According to ωB97M-V//ωB97X-D3(BJ), the gas-phase dissociative electron attachment e⁻ + Fe(CO)4(CNMe) → Fe(CO)3(CNMe)⁻ + CO (CNMe: methyl isocyanide) (remark: not checked against measurements; the double hybrid and the other functionals disagree) has a 0 K thermochemical threshold energy of -0.01 eV.